Calculations on the (11-20) surface of Ag3Au3Ge10P12 in R3m with r2SCAN (remark: perhaps lowered by a distortion) yield a surface energy of 0.92 J/m2.
Calculations on the monoclinic Ca3Sc4O8(1 1 1) surface in #12 with r2SCAN yield a surface energy of 1.18 J/m2.
Calculations on the (210) surface of IrV2O6 in P42/mnm with r2SCAN yield a surface energy of 1.12 J/m2.
Calculations on the (110) surface of Sc3C4 in P2/c with r2SCAN (remark: perhaps lowered by a distortion) yield a surface energy of 1.67 J/m2.
Calculations on the monoclinic HfTeS(1 0 0) surface in #12 with r2SCAN+rVV10 yield a surface energy of 0.15 J/m2.
With r2SCAN, we obtain for the (101) surface of Ti2NbPt3Al2Ge in Imm2 a surface energy of 1.70 J/m2.
With r2SCAN, we obtain for the scheelite-type SrMoO4(2 1 1) surface in #88 a surface energy of 0.68 J/m2.
With r2SCAN+rVV10, we obtain for the (210) surface of AgAl(AsO4)F in Pnna (remark: perhaps lowered by a distortion) a surface energy of 1.01 J/m2.
Calculations on the (11-2) surface of Rb2HgZn2GeTe6 in C2/c with r2SCAN+rVV10 yield a surface energy of 0.32 J/m2.
With r2SCAN, we obtain for the (111) surface of Gd2Fe3Ni7 in Cmmm a surface energy of 1.99 J/m2.
Calculations on the hexagonal Sc2HfB6(11-26) surface in #191 with r2SCAN yield a surface energy of 2.93 J/m2.
With r2SCAN+rVV10, we obtain for the monoclinic Cs2Te2S(1 1 -2) surface in #9 (remark: may be polar) a surface energy of 0.30 J/m2.